Computed values

* tetragonal Cs2NiBrCl5 [I4mm], +1.2% biaxial strain parallel to (001): sX-LDA CBM effective mass 1.09 mₑ